Computed values

amorphous HfO2 with 6.7 OH per nm², then with OH replaced by Cl at 5.0 per nm², recoil ejection of HfCl from the surface, kick away from the surface along its normal, on HfCl as a whole, 3 Hf-O and 2 Hf-Cl anchoring bonds, Hf 2.36 Å below the topmost atom, 1.19 nm² cell, 0 K by r2SCAN molecular dynamics (remark: not checked against measurements; may be off, as the trajectory didn't conserve energy well; a learned potential made the glass; the threshold for a recoil of one of its atoms alone could be quite different) -> minimum recoil energy for the Hf to leave as HfClO(OH) 12.6 eV
initially clean Al(110) surface with Cl at a coverage of 6.7 × 10¹⁴ cm⁻², recoil ejection of Cl from the surface, outermost Cl atom with 1 Cl-Al bond to the surface, recoil along the outward surface normal, 0.90 nm² cell, 0 K by r2SCAN molecular dynamics (remark: this method missed its lab check on differences between elements' cohesive energies; the fragment may still share charge with the slab where its flight was stopped) -> min. recoil energy required for ejection 4.79 eV, threshold recoil energy as a multiple of the removal energy without relaxation 1.29
initially clean Cu(110) surface with Cl at a coverage of 16.7 × 10¹⁴ cm⁻², recoil ejection of Cl from the surface, Cl atom 2.61 Å below the topmost atom, with 2 Cl-Cu bonds to the surface, recoil along the outward surface normal, 0.72 nm² cell, 0 K by r2SCAN molecular dynamics (remark: this method missed its lab check on differences between elements' cohesive energies; the fragment may still share charge with the slab where its flight was stopped; it probably has to squeeze past another atom) -> min. recoil energy required for ejection 5.57 eV, threshold recoil energy as a multiple of the removal energy without relaxation 1.24
Ge(100)-(2×1), with one H on each dimer atom, recoil ejection of H from the surface, kick 50° from the outward normal at a random open azimuth to the H atom, which has 1 H-Ge bond to the surface and is outermost, 1.28 nm² cell at 0 K by r2SCAN molecular dynamics (remark: this method missed its lab check on differences between elements' cohesive energies; a weaker kick sends it skimming sideways, and might free it in the end) -> min. recoil energy required for ejection 3.72 eV, threshold recoil energy as a multiple of the removal energy without relaxation 1.18
HCl-modified H-Si(110) (originally one H on each top Si, 2.4 HCl/nm² added), recoil ejection of SiHCl2 from the surface, whole SiHCl2 group kicked along the outward surface normal, 1 Si–Si bond to the surface, group's Si atom 1.19 Å below the topmost atom, 1.25 nm² cell, 0 K by r2SCAN molecular dynamics (remark: this method missed its lab check on differences between elements' cohesive energies; the threshold for a recoil of one of its atoms alone could be quite different) -> minimum recoil energy for the Si to leave as SiHCl2(SiH2) 6.12 eV
restructured bare β-Si3N4(0001) surface, recoil ejection of Si from the surface, Si atom 0.66 Å below the topmost atom, with 3 Si-N bonds to the surface, recoil along the outward surface normal, 1.50 nm² cell, 0 K by r2SCAN molecular dynamics (remark: not checked against measurements; a weaker kick sends it skimming sideways, and might free it in the end) -> minimum recoil energy for the Si to leave as SiN 17.4 eV